## PaLiNaBr₆ (space group P3̄1c, #163)
r2SCAN+rVV10 results
site moments (Pa): 0.97 μB

## Pu₃ScCs₄S₈ (space group R3̄m, #166)
r2SCAN+rVV10 results
site moments (Sc): 0.03 μB
site moments (Pu): 4.73 μB

## VPbNa₂Cl₆ (space group R3, #146)
r2SCAN+U+rVV10 results
site moments (V): 2.51 μB

## TiLa₃Se₆ (space group Cmc2₁, #36)
r2SCAN+rVV10 results
site moments (Ti): 0.76 μB

## IrAgCl₂F₄ (space group C2/m, #12)
r²SCAN results
site moments (Ag): 0.15 μB
site moments (Ir): 0.75 μB
site moments (Cl): 0.11 μB
site moments (F): 0.10 μB

## NpAcO₄ (space group C2/c, #15)
r2SCAN+U results
site moments (Np): 1.81 μB

## NpMnSrO₅ (space group P1̄, #2)
r2SCAN+U results
site moments (Mn): 3.93 μB

## IrCrO₄ (space group Cmmm, #65)
r2SCAN+U results
site moments (Cr): 2.20 μB
site moments (Ir): -0.41 μB

## CoMnN2 (space group R3m)
r²SCAN results
site moments (Co): 1.97 μB
site moments (Mn): -2.06 μB

## Na3TiV2Te6 (space group C2/m)
r2SCAN+rVV10 results
site moments (Ti): 0.22 μB
site moments (V): 2.30 μB

## MnLa₂SbO₇ (space group Imma, #74)
r2SCAN+U results
site moments (Mn): 3.50 μB

## LaPd4Bi (space group F-43m)
r²SCAN results
site moments (Pd): 0.10 μB
site moments (Bi): 0.05 μB